formula; space group; theory; result
SrNi₂TeO₆; R3; r2SCAN+U; "mean Sr Bader volume 15.0 Å^3; mean Ni Bader volume 9.6 Å^3; mean Te Bader volume 8.6 Å^3; mean O Bader volume 12.3 Å^3"
BaSr5Mg6; Cmmm; r2SCAN; "5d-projected local density of states at the Fermi level per eV per barium atom 1.25; 4d-projected local density of states at the Fermi level per eV per strontium atom 1.02"
Sr2Pd2Si; Fdd2; r2SCAN; "size of the Pd NMR quadrupolar coupling CQ 223 MHz; highest Pd NQR frequency 61.4 MHz; Vzz(Si) 1.71 ×10²¹ V/m²; silicon electric field gradient (EFG) asymmetry parameter 0.91"
Fr₃RhF₇; P4/mbm; r2SCAN; μ0M 0.049 T
C₁₀H₁₁ClO₄S; P2₁; r2SCAN+rVV10; "E_hull 247 meV/atom; E_coh per atom 4.71 eV/atom; ρ 1.63 g/cm³"
MnRh3Al2; P-3m1; r2SCAN; "d ln μ/d ln V of the magnetic moment μ 0.34; bulk modulus −V(∂P/∂V) 202 GPa"
KNiFe₂Cl₈; C2/m; r2SCAN+U+rVV10; V/N 25.1 Å3/atom
Ag₂CuSiS₄; I4̄; r2SCAN; formation enthalpy -0.42 eV/atom
La6BiSb3Te2; C2/m; r2SCAN+rVV10; maximum ρλ over the transport axes 31.3 ×10⁻¹⁶ Ω m²
Nb₃Mn₂Ga₃; Immm; r2SCAN; "NN Mn–Ga separation 2.70 Å; NN Nb–Ga separation 2.78 Å; NN Nb–Mn separation 2.78 Å"
MgZr₁₂Al₃; P4/mmm; r2SCAN; "imaginary dielectric function ε2 (interband only) at 3 eV 16; imaginary dielectric function ε2 (interband only) at 5 eV 5.9"
Y₃Cu; Pnma; r2SCAN; V/N 27.6 Å3/atom
Cs₂Sc₂HfSe₆; C2/m; r2SCAN+rVV10; formation enthalpy -1.82 eV/atom
C8H12O2; P21/c; r2SCAN+rVV10; energy separation ΔE to the next valence band 0.00 eV
La2MoO5; I4/m; r2SCAN+U; "elastic tensor component C11 241 GPa; elastic tensor component C12 86.4 GPa; elastic tensor component C13 89.3 GPa; elastic tensor component C33 213 GPa; elastic tensor component C44 48.9 GPa; elastic tensor component C66 60.8 GPa"
LiCoPdF₆; P4₂nm; r2SCAN+U; conduction-band effective mass 3.10 m_0
BaCuMgF₇; P2₁/c; r2SCAN; "NN Cu–F separation 1.85 Å; NN Mg–F separation 1.89 Å; NN Ba–F separation 2.58 Å"
C₁₀H₇O₅W; P1̄; r2SCAN+rVV10; "effective electron mass at 2° to the [101̄] direction 1.8 m_0; effective electron mass at 22° to the [11̄1] direction 27 m_0"
Ti₂WFe₅B₂; P4/mbm; r2SCAN; "average Bader charge of Ti 1.50 e; average Bader charge of W 0.28 e; average Bader charge of Fe -0.38 e; average Bader charge of B -0.69 e"
V2CrZn; P4/mmm; r2SCAN; "imaginary dielectric function ε2 (interband only) at 0.5 eV 47; imaginary dielectric function ε2 (interband only) at 0.75 eV 54; imaginary dielectric function ε2 (interband only) at 1 eV 47; imaginary dielectric function ε2 (interband only) at 1.25 eV 40; imaginary dielectric function ε2 (interband only) at 1.5 eV 35; imaginary dielectric function ε2 (interband only) at 2 eV 39"
Sr₂Au₄GeSi₃; P4̄m2; r2SCAN; "real part of the dielectric constant at a wavelength of 633 nm -5.9; imaginary permittivity ε″ at 633 nm 12"
LaCoP; P6₃/mmc; r2SCAN; "reflectance at 450 nm 38 %; reflectance at 550 nm 41 %; reflectance at 633 nm 48 %; reflectance at 650 nm 50 %"
Ca₄Pd₂AgAu; R3̄m; r2SCAN; "unscreened plasma frequency 5.40 eV; rms electron group velocity at EF 7.08 ×10⁵ m/s; product of resistivity and mean free path 13.7 ×10⁻¹⁶ Ω m²; lowest Drude plasma frequency 5.38 eV; largest principal value of ωp 5.46 eV; resistivity–mean free path product along the best axis 13.7 ×10⁻¹⁶ Ω m²"
NbF5; Pnma; r2SCAN+rVV10; NN Nb–F separation 1.83 Å
Rb₂MnCl₅; I4mm; HSE06; largest unsigned sphere-projected magnetic moment among manganese sites 3.69 μ_B
FrRbAg₂F₅; P4/mmm; r2SCAN; V/N 18.8 Å3/atom
FeOCl; Pmmn; r2SCAN+U+rVV10; "mean Fe Bader volume 8.3 Å^3; mean O Bader volume 12.4 Å^3; mean Cl Bader volume 28.5 Å^3"
C₉H₁₃NOS₂; P2₁/m; r2SCAN+rVV10; "hole mass along the a-axis 7.4 m_0; mh* (∥ b) 9.3 m_0"
Mg₂GeS₄; I4̄2m; r2SCAN; formation enthalpy -1.11 eV/atom
Cs₂Cu₂USe₄; C2/m; r2SCAN+rVV10; mh* (∥ b) 0.61 m_0
NaTlUCl₆; P3̄1c; r2SCAN+U; U magnetic moment 1.89 μ_B
EuPt₄B; P6/mmm; r2SCAN; theoretical band-gap energy 0.00 eV